DFT results

Calculations on V_W in the near-interface region of h-BN on a WSe₂ monolayer (3.2 Å into the monolayer WSe2 from interface 2, at a site bonded to 6 Se) with HSE06+D3(BJ) (remark: one site in one model; includes a wider rearrangement of the stack; the carrier is trapped on other atoms nearby; not converged with the cell's size; this method missed its lab check) yield an optical (0 → -1) transition level above the monolayer WSe₂ VBM of 0.75 eV, a structural relaxation energy after vertical charging, q = 0 to q = -1 of 0.16 eV, an optical (-1 → 0) transition level above the monolayer WSe₂ VBM of 0.47 eV, a structural relaxation energy after vertical charging, q = -1 to q = 0 of 0.13 eV and a total mass-weighted displacement, 0/-1 of 4.2 amu^½ Å.
Calculations on H at an interstitial site near the interface between the WSe₂ monolayer and its amorphous Al₂O₃ overlayer (0.4 Å into the monolayer WSe2 from interface 2, bonded to 1 O at charge +1, bonded to 1 Al at charge -1) with HSE06+D3(BJ) (remark: one site in one model; one charge is only metastable; a charge may be bound only by the small cell; its depth differs with its charge; this method missed its lab check; includes rebonding) yield an optical (0 → +1) transition level above the monolayer WSe₂ VBM of 0.19 eV, a structural relaxation energy after vertical charging, q = 0 to q = +1 of 2.29 eV and a total mass-weighted displacement, +1/0 of 3.8 amu^½ Å.